At the r²SCAN+U level, MnSnF4 in P-1 shows a ΔE_f of -2.67 eV per atom. At the r2SCAN level, Fe5Co2 (10-17) in R-3m, no. 166 shows a specific surface energy of 2.68 J m⁻². At the G0W0 from HSE06 level, InTeS in P21/c (start: HSE06) shows a smallest direct quasiparticle gap from G0W0 on top of HSE06 of 1.31 eV and a smallest vertical gap relative to the band gap E_g, both from HSE06-based G₀W₀ of 0.51 eV. According to perturbation theory (r²SCAN), SbS2 in P21, no. 4 has an ion-clamped dielectric constant passed to AMSET of 10.0. According to the Bethe-Salpeter equation for an X-ray absorption spectrum (on r²SCAN's bands), K2Dy4Cu4S9 in C2/m, no. 12 has a X-ray absorption cross section at the first maximum of the sulfur K edge from the Bethe–Salpeter equation of 0.16 Mb. At the HSE06 level, CdZnSeS in R3m shows a magnetic moment of 0.00 Bohr magnetons per atom. According to r²SCAN+rVV10, HgBeS2 in Pna21, no. 33 has a ΔE_f of -0.70 eV per atom. At the phonons alone in r²SCAN, at 300 K level, V3Mo2Ru in Cmmm, no. 65 shows an electron λ_mfp (300 K, r2SCAN, any SOC correction applied) of 10.6 nm and a ρ_ph(300 K) from r2SCAN with any SOC correction of 9.91 μΩ-cm. At the HSE06 level, LaYO2(O2) in Cm, no. 8 shows a calculated minimum direct band gap of 5.59 eV. According to r2SCAN, Mg2Ti5C3 in R-3m, no. 166 has a bulk modulus of 116 GPa. According to r2SCAN, Zr5Al2C3 (01-12) in R-3m, no. 166 has a work function of 3.36 eV. At the r²SCAN+rVV10 level, ScSbSe3 in R3m, no. 160 shows a cell volume per atom of 25.6 A^3/atom. At the r2SCAN level, the (001) surface of Ta5Re3 in P4/mmm shows a specific surface energy of 3.61 J m⁻². At the time-dependent r²SCAN level, Li2Si2O5 in Ccc2, no. 37 shows a main peak position of the TDDFT energy-loss function of 23.5 eV. According to r2SCAN, CaRu2C2 in C2/m, no. 12 has a crystal density of 5.61 g/cm3, a formation energy ΔE_cp relative to the most competing phases of 497 meV atom⁻¹, a cohesive energy of the solid of 5.62 eV per atom and an electronic density of states at the Fermi level N(E_F) of 0.11 per eV per atom. At the r2SCAN level, Pd5AgTe in P4/mmm, no. 123 shows a ΔE_f of -0.19 eV per atom.